DFT results

hydroxylated monoclinic ZrO2(-111), with 4.5 bridging OH per nm², reaction O-H* + Hf(MeCp)2Me(OMe) → O-Hf(MeCp)2Me* + MeOH (Hf(MeCp)2Me(OMe) = methoxo(methyl)bis(methylcyclopentadienyl)hafnium), 1.33 nm² cell, gas at 10 Pa by transition-state theory on rev-vdW-DF2//r²SCAN+rVV10 (remark: this method missed its lab check on sticking probabilities; a lower path may exist; includes a rearrangement of the surface) => Arrhenius activation energy of the reaction from the adsorbed state at 250 °C 0.46 eV, log10(k/s⁻¹) from the adsorbed state at 250 °C 9.1
decomposition of adsorbed cyclic CH(SiI₃)CHCHCHCH to adsorbed cyclopentadienyl and adsorbed SiI₃ on the silicon-terminated (011) surface of IrSi (axes ordered b < a < c) by rev-vdW-DF2 (remark: not checked against measurements) => reaction energy relative to isolated adsorbed species, without coadsorbate interactions -1.05 eV
the reaction W(cyclo[CCHCHCHCH])* → W* + cyclo[CCHCHCHCH]* on W(110) by harmonic transition-state theory on RPBE//rev-vdW-DF2 (remark: no saddle, and the path may rise further) => 200 °C forward rate constant, log10(k/s⁻¹) 7.5, 300 °C forward rate constant, log10(k/s⁻¹) 8.3, 400 °C forward rate constant, log10(k/s⁻¹) 8.9, log10(k_rev/s⁻¹) at 300 °C, per site at unit coverages 8.5
Ru(PF3)4 adsorbed on Ru(0001) by rev-vdW-DF2 (remark: some starts fell apart, so it may be short-lived) => adsorbate net charge from Bader charge analysis -0.55 e, adsorption-induced work function shift Δφ for a surface area of 1.59 nm² per adsorbate 0.16 eV, highest harmonic vibrational frequency of the adsorbate 864 cm⁻¹
the gas-phase dissociation GeMeF⁻ → GeMe + F⁻ by ωB97M-V//ωB97X-D3(BJ) (remark: not checked against measurements) => dissociation energy (T = 0 K) 2.70 eV
O vacancy in a-InGaZnO₄ (quench rate 3 K/ps), sample-averaged value by DFT-HSE06 (remark: a learned potential made the glass; not checked against measurements; the RPA puts such levels lower in energy; some of its traps are shallow in r2SCAN, and may ionise in a larger cell) => E_CBM − ε(+2/0), each charge state in its own ground-state site -0.22 eV
Si(100)-(2×1):H with one H on each dimer atom, etch step H(g) → H (on the site's own Si), with the surface's Ge-Si (the named bond) parted (the first reaction of H• near the Si-Ge back bond of (*Ge)(*Si)(*SiH)SiH; Ge in place of one of the site's Si neighbours), 1.18 nm² supercell by HSE06-D3(BJ)//r²SCAN+rVV10 with a ωB97M-V cluster correction (remark: not checked against measurements) => energy of the product relative to the separated reactants -1.14 eV
the gas-phase dissociative electron attachment e⁻ + B(OiPr) → B⁻ + OiPr by B2GP-PLYP-D3(BJ)//ωB97X-D3(BJ) (remark: not checked against measurements) => minimum energy thermochemically required for the reaction at 0 K 6.10 eV
Al(Me-amd)Cl₂(a) → AlCl₂(a) + Me-amd(a) over NiAl(110) with Al/Ni termination, Me-amd: N,N'-dimethylacetamidinate by r²SCAN+rVV10//rev-vdW-DF2 (remark: the same calculation in rev-vdW-DF2 missed its lab check; the top lies below the separated reactants or products) => activation energy from the adsorbed reactant 0.28 eV, transition-state energy relative to the gas-phase reactant -1.37 eV
amorphous Al2O3 with 7.2 OH per nm², reaction O-H* + SiMe3Cl → O-SiMe3* + HCl (SiMe3Cl = chlorotrimethylsilane), 1.11 nm² cell, gas at 10 Pa by transition-state theory on HSE06-D3(BJ)//r²SCAN+rVV10 (remark: r2SCAN+rVV10 missed its lab check on sticking probabilities; a lower path may exist; one patch of a glass that a learned potential made; other bonds change too; the slab has a lower form) => Arrhenius activation energy of the reaction from the adsorbed state at 250 °C 0.49 eV, log10(k/s⁻¹) from the adsorbed state at 250 °C 6.2, log10 of the reverse rate constant in s⁻¹ at 250 °C 6.5, log10 of the reactive sticking coefficient at 250 °C -3.1
gaseous IrCl2(OH), name: dichloro(hydroxo)iridium by B2GP-PLYP-D3(BJ)//ωB97X-D3(BJ) (remark: not checked against measurements) => negative-ion vertical detachment energy 3.27 eV
Heusler SnCuRh₂ [Fm3̄m, cubic] by RPBE (remark: not checked against measurements) => areal ballistic conductance for transport normal to the (001) plane 0.559 ×10¹⁵ S/m², areal ballistic conductance for transport normal to the (110) plane 0.510 ×10¹⁵ S/m², areal ballistic conductance for transport normal to the (111) plane 0.529 ×10¹⁵ S/m², ballistic conductance per area, mean over all planes 0.530 ×10¹⁵ S/m²